Simulation summary

Formula & System & Theory & Remark & Mean size of the quadrupole coupling C_Q of ⁷¹Ga (over all) [MHz] & Mean size of the quadrupole coupling C_Q of ⁷¹Ga (over the 22 bonded to 4 O) [MHz] \\
\hline
amorphous InGaZnO4 of low density (4.75 g/cm³) & 24 Ga atoms, defect-free, quenched sample 4 & LAK on r2SCAN geometries & such values missed their lab check; a learned potential made the glass & 18.7 & 19.2 \\